Simulation summary

compound  symmetry  case  theory  remark  result
O dangling bond (backed by two Al) with F in place of the O near the interface of amorphous Al2O3 on monolayer WSe2  -  in the amorphous Al2O3, 1.5 Å away from interface 1  HSE06+D3(BJ)  one site in one model  net spin magnetic moment in charge state 0 0.00 μ_B; minimum bond length at the F atom (F–Al bond), charge state 0 1.809 Å; Q(F) from IAO analysis, charge state 0 -0.51 e
reaction Ru(CH2CHCHCH2)(PhEt)* → Ru(CH2CHCCH2)(PhEt)* + H* on Ru(10-15) precovered with 5.9 CO per nm²  -  1.69 nm² cell, PhEt: ethylbenzene  harmonic transition-state theory on rev-vdW-DF2  this method missed its lab check on clean surfaces' barriers; any barrier to entering the layer is left out; may be too fast, as any rise to the separated fragments isn't counted  log10 of the probability of reaction per impinging gas molecule at 300 °C, provided the layer does not block it 0.0
hydroxylated α-Al2O3(0001), with 15.3 bridging OH per nm²  -  surface O atom (bonded to H and 2 Al, and to Ga of the adsorbate; donating 2 H bonds to O; 0.2 Å above the adsorbate-free surface's top heavy atom; one of 2 alike) beside reacted Ga2Cl6 (split into 2 × Cl3Ga (on O)), coverage 0.73 per nm²  HSE06 ΔSCF on r²SCAN+rVV10 geometries  its lab check passed, but had no case like this; other products may be lower  E_B(O 1s) (adsorbate-free surface E_vac = 0, calibrated to one experimental line) 536.41 eV; ΔBE(O 1s) vs. the substrate peak 2.25 eV
O-substituted GaSb (F-43m, 1.56% O occupancy on the Sb site, 2.7×10²⁰ cm⁻³)  -  neutral dopant array, unrelaxed cell (undoped r2SCAN+rVV10 lattice), site symmetry 3m, SOC off  TASK on r²SCAN geometries  not checked against measurements; another form is close in energy, and other methods may prefer it; the conduction band edge is ill-defined  ΔE_C on doping, lowest sublevel of the split edge -0.865 eV; spectral weight of the lowest level of the split conduction band edge 22 %; shift of the second-lowest split CBM level upon doping 0.068 eV; spectral weight of the second-lowest level formed by splitting of the conduction band edge E_c 56 %; energy change from undoped to doped crystal for the third-lowest sublevel of the conduction band minimum 0.147 eV; weight of the third-lowest level split from the CBM 8 %
4H-silicon carbide  -  (Ti_Si–Cl_C) defect complex, 4H polytype, charge +1, spin 1, on the quasi-cubic site of C and the quasi-cubic site of Si, about Cs symmetry, nucleus: C with 4 Si at 1.87 to 1.89 Å, 5.98 Å from the atom with the most spin  hybrid DFT (HSE06)  the ground state is unsure  isotropic ¹³C hyperfine coupling constant 14.2 MHz; axial component b of the carbon-13 hyperfine tensor (A∥ = a + 2b) 0.71 MHz; site spin magnetisation (Voronoi-cell integration) 0.027 electrons; atomic s spin population ρ_s (PAW sphere) 0.004 electrons; atomic p spin population ρ_p (PAW sphere) 0.005 electrons
amorphous Ga-Zn oxide (Ga:Zn = 1:2)  -  Ga atom (bonded to 4 O; 3.58 Å from the defect) at interstitial H (charge -1; as a hydroxyl; nearest metals Ga at 2.5 Å, Zn at 2.6 Å, Zn at 2.7 Å, Zn at 2.8 Å and Ga at 2.8 Å)  DFT (r2SCAN)  such values missed their lab check; a learned potential made the glass; metals trap two of the electrons, and in HSE06 such forms are almost never as stable as charge +1  C_Q(⁷¹Ga) 13.0 MHz; asymmetry parameter of the nuclear quadrupole interaction 0.48
β-Si3N4(0001) with surface group densities of 6.0 nm⁻² for OH and 6.0 nm⁻² for NH  -  etch step (*N)2(*NH)Si(OH) + HF(g) + HF(g) → (*N)(*NH)SiF(OH) + *NH + HF(g) (HF breaking the Si-N back bond (to *N), with a second HF as the proton's relay), cell area 1.50 nm²  HSE06-D3(BJ)//r²SCAN+rVV10 with a ωB97M-V cluster correction  not checked against measurements; the surface is metastable, as it has a lower form  total binding energy of the two coadsorbed reactants relative to the free molecules and surface (negative if bound) -1.07 eV; reaction energy from separated reactants to separated products -0.02 eV; relative energy of the adsorbed product state (separated reactants = 0) -0.55 eV
Cl diffusion along the Σ5 (001) twist grain boundary in bcc Mo  -  -  DFT-PBEsol  the same calculation in r2SCAN missed its lab check  migration energy of the Cl–vacancy pair on Mo sites along [310] 1.52 eV; migration energy of the Cl–vacancy pair on Mo sites along [-130] 1.52 eV; energy barrier for Cl interstitial or interstitialcy migration along [310] 1.47 eV; energy barrier for Cl interstitial or interstitialcy migration along [-130] 1.47 eV
Tl-substituted GaSb (F-43m, 3.12% Tl occupancy on the Ga site, 5.5×10²⁰ cm⁻³)  -  ordered neutral dopants, r2SCAN+rVV10 lattice parameters of the pristine host, spin-orbit coupling neglected  LAK on r²SCAN geometries  the same calculation in HSE06 missed its lab check  calculated doping-induced band gap change between the host-like band edges -0.036 eV
ordered Hf0.5Zr0.5O2  Pc  (H_i–Ti_Hf) defect complex, polar orthorhombic phase, Hf and Zr in alternate (001) planes, charge -3, spin 1, about C1 symmetry, nucleus: O with 2 Zr at 2.12 to 2.19 Å, 1 Ti at 2.18 Å and 1 Hf at 2.19 Å, 2.18 Å from the atom with the most spin  hybrid DFT (HSE06)  -  principal component of A(¹⁷O) with the smallest absolute value 1.49 MHz; ¹⁷O principal hyperfine coupling constant (middle by magnitude) 2.27 MHz; largest-magnitude principal value of the ¹⁷O hyperfine tensor 3.45 MHz; core-polarisation term of the isotropic ¹⁷O HFCC 0.19 MHz
zircon (ZrSiO4)  -  V_Si defect, charge 0, spin 1, about C1 symmetry, nucleus: O with 2 Zr at 1.97 Å, 2.44 Å from the atom with the most spin  hybrid DFT (HSE06)  a lower, rearranged state exists; the state is in doubt  atomic p spin population ρ_p (PAW sphere) 0.033 electrons
HI(ads) → H(ads) + I(ads) on Ir(111) with 5.8 I atoms per nm² preadsorbed  -  supercell area of 1.03 nm²  harmonic transition-state theory on r²SCAN+rVV10//rev-vdW-DF2  the same calculation in rev-vdW-DF2 missed its lab check on clean surfaces' barriers  decadic logarithm of the forward rate coefficient in s⁻¹ at 200 °C 11.7; decadic logarithm of the forward rate coefficient in s⁻¹ at 300 °C 12.0; decadic logarithm of the forward rate coefficient in s⁻¹ at 400 °C 12.1; log10 of the reverse rate coefficient in s⁻¹ per surface site at 300 °C, for unit coverages of the reacting species 3.4
N replacing O near the interface between an Al2O3 overlayer and Al0.25Ga0.75N(0001)  -  Al0.25Ga0.75N(000-1)/a-Al2O3, N face, interface 2, 2.9 Å into a-Al2O3, site coordinated by 3 Al  HISS  one site in one model; shallow levels aren't counted; includes a wider rearrangement of the stack; a more oxidized form may be more stable; its depth differs with its charge  q(E_F = E_VBM), Al0.25Ga0.75N 3 e; stable charge state for the Fermi level at the Al0.25Ga0.75N conduction band minimum -1 e
zincblende Si0.5Ge0.5  -  (V_Si–Sn_Ge) defect complex, chemically ordered alloy, most stable configuration at every charge state  hybrid DFT (HSE06)  not checked against measurements  min eig(P_ij), elastic dipole tensor, q = -1, E_F − E_VBM = 0 (positive for expansion) -18.8 eV; P_2 (principal elastic dipole components ordered P_1 ≤ P_2 ≤ P_3, positive = expansive), q = -1, E_F = E_VBM -2.0 eV; largest elastic dipole eigenvalue at charge -1, Fermi energy at the valence-band maximum (positive if the lattice expands) 2.2 eV
SiH2Cl2 on the bare GaP(110) surface  -  coverage 0.80 per nm², reacted: split into SiH2Cl (on P) and Cl (on Ga), 1 Si-Cl bond opened  HSE06-D3//r²SCAN+rVV10  the same calculation in r2SCAN+rVV10 missed its lab check; other products may be lower  energy change on reactive adsorption of the gas-phase molecule (negative if exothermic) -1.60 eV
initially bare Al(110), then modified (added O: 1.1 per nm²)  -  recoil ejection of AlO from the surface, kick along the outward normal to the group AlO as a whole with ligands that it shared with its neighbours, which has 6 Al-Al and 2 O-Al bonds to the surface and whose Al lies 0.43 Å below the highest atom, 0.90 nm² cell at 0 K, one trajectory after a recoil of 6.105 eV, the departing fragment being the kicked atoms with any ligands that hung on them, less any that have broken away  r²SCAN molecular dynamics  -  Δz of the departing fragment at 9.97 fs 0.51 Å; Δz of the departing fragment at 20.9 fs 1.00 Å; Δz of the departing fragment at 34.32 fs 1.52 Å; Δz of the departing fragment at 50.14 fs 2.03 Å; Δz of the departing fragment at 64.28 fs 2.53 Å; Δz of the departing fragment at 80.74 fs 3.02 Å
wurtzite AlN  P63mc  Y on Al's site next to interstitial N, in its lowest form at each charge  hybrid DFT (HSE06)  not checked against measurements  hydrostatic strain-induced shift in formation energy for charge state q = +1 at ΔV/V = -1.5%, with E_F at the valence band maximum 452 meV; hydrostatic strain-induced shift in formation energy for charge state q = +1 at ΔV/V = +1.5%, with E_F at the valence band maximum -446 meV; change in defect formation energy at -2% biaxial strain in the (001) plane for charge state +1, with the Fermi level at the VBM 1048 meV; change in defect formation energy at +2% biaxial strain in the (001) plane for charge state +1, with the Fermi level at the VBM -1010 meV; E_form(ε = -1%) − E_form(ε = 0), uniaxial σ ∥ [100], q = +1, E_F = E_V, lowest-energy orientation 110 meV; E_form(ε = +1%) − E_form(ε = 0), uniaxial σ ∥ [100], q = +1, E_F = E_V, lowest-energy orientation -224 meV
Si(100)-(2×1) with one OH and one H coadsorbed on each dimer in a non-alternating arrangement along the row  -  N atom (in C12H33HfN4; bonded to 2 C and Hf; accepting an H bond from O; one of 3 alike) of reacted Hf(NEtMe)4 (turned into C12H33HfN4 (with H from the slab, on O)), areal coverage of 0.42 per square nanometer  r²SCAN ΔSCF on r²SCAN+rVV10 geometries  not checked against measurements; the surface is metastable, as it has a lower form; other products may be lower  N 1s binding energy shift excluding final-state screening, with respect to N bonded to 2 C and Hf in gas-phase TEMAHf 0.35 eV
RuCl2(CO)(a) → RuCl(CO)(a) + Cl(a) on RuAl(110)-Al/Ru  -  -  r²SCAN+rVV10//rev-vdW-DF2  the same calculation in rev-vdW-DF2 missed its lab check; the slab's lower magnetic state isn't used  activation energy from the adsorbed reactant 0.10 eV
diamond (carbon)  -  (H_i–Al_C) defect complex, N↑ − N↓ equivalent to 0 μB at q = 0 and 1 μB at q = -1  HISS  the pair isn't bound at some charges; one vibration describes it poorly; from an extrapolated curve; such values missed their lab check  S_HR in charge state -1, from the geometry of charge state 0 30
a-InGaO (In:Ga = 3:1)  -  O atom (bonded to 2 In and 1 Ga; 2.98 Å from the defect) at interstitial H (charge +1; as a hydroxyl; nearest metals Ga at 2.5 Å, In at 2.5 Å, In at 2.6 Å, In at 2.6 Å and In at 3.1 Å)  HSE06 on r²SCAN geometries  such values missed their lab check; a learned potential made the glass  ¹⁷O C_Q 5.73 MHz
a-InGaZnO (In:Ga:Zn = 2:1:1)  -  Zn atom (bonded to 4 O at 1.87 to 2.07 Å), defect-free, melt-quenched sample 8  HSE06 on r²SCAN geometries  such values missed their lab check; a learned potential made the glass  C_Q(⁶⁷Zn) -31.7 MHz
low quartz (silica)  -  (H_i–S_O) defect complex, spin state with total moment 0 μB for defect charge +1 and 1 μB for defect charge 0, metastable form of the defect at charge 0  DD-r²SCAN  one charge is never the lowest (negative U)  trap level E_t − E_v (+/0) 7.44 eV; trap depth E_c − E_t (+/0) 3.14 eV
bare (001) surface of monoclinic HfO2  -  surface Hf atom (bonded to 6 O; 0.9 Å below the adsorbate-free surface's top heavy atom) beside intact adsorbed BCl3, areal coverage of 0.95 per square nanometer  PBEsol ΔSCF on r²SCAN+rVV10 geometries  its lab check passed, but had no case like this; the surface is metastable, as it has a lower form; at best metastable, as a reacted form is lower; a bond of the surface opens; less sure for a transition metal in a compound  ΔBE(Hf 4f7/2) vs. the substrate peak -0.01 eV